{"formula": "Cl segregant at the N-terminated Ir(111)/WC-type TaN(0001) coincidence interface", "case": "most stable site, one solute atom per 1.02 nm², matched at 16:13 surface cells, rotated by 13.9°, TaN strained by 2.7% and 2.7%", "xc": "r2SCAN", "remark": "an idealized interface, with no sites tried inside the TaN", "shortest Cl-N distance from the solute [Å]": 2.14, "shortest Cl-Ir distance from the solute [Å]": 2.23, "Bader charge of the Cl solute [e]": -0.30, "Voronoi volume of the Cl solute [Å³]": 20.5}